{"formula": "Hf3ZrN4", "sg": "R-3m", "case": "(11-20) surface, 8.0 Å film", "xc": "PBEsol", "mean distance to the nearest neighbour [Å]": 2.159, "distance between the film's outermost nuclei [Å]": 6.324, "shortest distance between two atoms [Å]": 2.112}
{"formula": "AuHf₂", "case": "thin film exposing the (110) face, about 9 Å thick, with Zn for the outermost Au", "xc": "PBEsol", "mean distance to the nearest neighbour [Å]": 2.875, "height between the outermost atoms [Å]": 6.860}
{"formula": "Li₄N₂Sr(110) surface", "sg": "I4₁/amd", "case": "4.0 Å film", "xc": "PBEsol", "mean distance to the nearest neighbour [Å]": 1.984, "distance between the film's outermost nuclei [Å]": 3.191, "shortest distance between two atoms [Å]": 1.807}
{"formula": "BiPdPtSb(11-20) surface", "sg": "P3m1", "case": "4.2 Å film", "xc": "PBEsol", "mean distance to the nearest neighbour [Å]": 2.624, "distance between the film's outermost nuclei [Å]": 2.826, "shortest distance between two atoms [Å]": 2.596}